Simulation summary

Compound & System & Theory & Mean Bader charge of Si [e] & Mean Bader charge of Hf [e] & Mean Bader charge of O [e] \\
\hline
HfO$_{2}$:Si (6.25 cat%) in the monoclinic P21/c phase & clamped to the polar phase's (111) plane at +3% biaxial strain, in its own lowest orientation, one quasi-random Hf30Si2O64 cell & r²SCAN+rVV10 & 3.28 & 2.72 & -1.38 \\